{"compound": "dried amorphous SiO₂ substrate with exposed, strained silicon sites and 1.4 × 10¹⁴ free OH groups per cm²", "system": "Si atom (bonded to 3 C and N; one of 2 alike) of intact adsorbed SiMe3(NHSiMe3), surface concentration Γ = 0.69 nm⁻²", "method": "r2SCAN ΔSCF on r2SCAN+rVV10 geometries", "remark": "its lab check passed, but had no case like this; one small patch, and a learned potential made the glass; the surface is metastable, as it has a lower form", "Si 2p3/2 core-level binding energy (CLBE, from the surface's pre-adsorption vacuum level, aligned to one measured peak) [eV]": 107.14, "Si 2p3/2 BE shift from the substrate signal [eV]": -1.67, "Si 2p3/2 initial-state shift vs. the substrate line [eV]": -1.21, "screening component of the substrate-referenced silicon 2p3/2 binding-energy shift [eV]": -0.46}
{"compound": "hydrogen-passivated Si(100)-2×1 surface with a single H on every dimer atom", "system": "surface Si atom (bonded to 3 Si, and to C of the adsorbate; 0.6 Å below the adsorbate-free surface's top heavy atom; one of 2 alike) beside intact adsorbed CH2, surface concentration Γ = 0.85 nm⁻²", "method": "HSE06 ΔSCF on r2SCAN+rVV10 geometries", "remark": "at best metastable, as a reacted form is lower; a bond of the surface opens", "Si 2p3/2 core-level binding energy (CLBE, from the surface's pre-adsorption vacuum level, aligned to one measured peak) [eV]": 104.11, "Si 2p3/2 BE shift from the substrate signal [eV]": 0.19}
{"compound": "amorphous Si3N4 with 4.3 NH2 and 4.3 NH per nm²", "system": "surface Si atom (bonded to 4 N, and to N of the adsorbate; 1.7 Å below the adsorbate-free surface's top heavy atom) beside intact adsorbed N2H4, coverage 0.86 per nm²", "method": "PBEsol ΔSCF on r2SCAN+rVV10 geometries", "remark": "its lab check passed, but had no case like this; one small patch, and a learned potential made the glass; the surface is metastable, as it has a lower form", "Si 2p3/2 core-level binding energy (CLBE, from the surface's pre-adsorption vacuum level, aligned to one measured peak) [eV]": 105.26, "Si 2p3/2 BE shift from the substrate signal [eV]": 0.15}
{"compound": "Si₀.₅Ge₀.₅(100) slab with one Si-bound OH and one Ge-bound H per dimer, alternating between the two sides of the row", "system": "surface Si atom (bonded to Si and Ge, and to 2 O of the adsorbate; 2.5 Å below the adsorbate-free surface's top heavy atom) beside reacted O3 (split into 3 × O (on Si)), surface concentration Γ = 0.82 nm⁻²", "method": "r2SCAN ΔSCF on r2SCAN+rVV10 geometries", "remark": "one random arrangement of the alloy; other products may be lower", "Si 2p3/2 core-level binding energy (CLBE, from the surface's pre-adsorption vacuum level, aligned to one measured peak) [eV]": 104.96, "Si 2p3/2 BE shift from the substrate signal [eV]": 1.33, "Si 2p3/2 initial-state shift vs. the substrate line [eV]": 0.53, "screening component of the substrate-referenced silicon 2p3/2 binding-energy shift [eV]": 0.80}
{"compound": "clean CoSi₂(111) surface with Si–Co–Si trilayer termination", "system": "surface Si atom (bonded to 3 Co and 3 Si, and to C of the adsorbate; 0.1 Å below the adsorbate-free surface's top heavy atom; one of 2 alike) beside intact adsorbed hexafluorobutadiene, surface concentration Γ = 0.91 nm⁻²", "method": "RPBE ΔSCF on r2SCAN+rVV10 geometries", "remark": "its lab check passed, but had no case like this; at best metastable, as a reacted form is lower", "BE(Si 2p3/2) relative to the Fermi edge with single-line experimental calibration [eV]": 99.11, "Si 2p3/2 BE shift from the substrate signal [eV]": -0.38}
{"compound": "clean (010)-oriented NiSi surface (Pnma convention, b shorter than a and c)", "system": "surface Si atom (bonded to 4 Ni and Si, and to Si of the adsorbate; 0.2 Å above the adsorbate-free surface's top heavy atom; one of 2 alike) beside reacted SiCl2 (split into ClSi (on Ni and Si) and Cl (on Si)), surface concentration Γ = 0.89 nm⁻²", "method": "r2SCAN ΔSCF on r2SCAN+rVV10 geometries", "remark": "its lab check passed, but had no case like this; the thin slab distorts; the surface is metastable, as it has a lower form; other products may be lower", "BE(Si 2p3/2) relative to the Fermi edge with single-line experimental calibration [eV]": 98.97, "Si 2p3/2 BE shift from the substrate signal [eV]": -0.59, "Si 2p3/2 initial-state shift vs. the substrate line [eV]": -0.49, "screening component of the substrate-referenced silicon 2p3/2 binding-energy shift [eV]": -0.10}
{"compound": "clean C54 TiSi₂(001) surface", "system": "Si atom (in C3H9Si; bonded to 3 C, and to Si of the surface) of reacted SiHMe3 (split into C3H9Si (on Si and Ti) and H (on Si and Ti)), surface concentration Γ = 0.64 nm⁻²", "method": "r2SCAN ΔSCF on r2SCAN+rVV10 geometries", "remark": "its lab check passed, but had no case like this; the thin slab distorts; the surface is metastable, as it has a lower form; other products may be lower", "BE(Si 2p3/2) relative to the Fermi edge with single-line experimental calibration [eV]": 100.17, "Si 2p3/2 BE shift from the substrate signal [eV]": 1.20, "Si 2p3/2 initial-state shift vs. the substrate line [eV]": 0.31, "screening component of the substrate-referenced silicon 2p3/2 binding-energy shift [eV]": 0.89}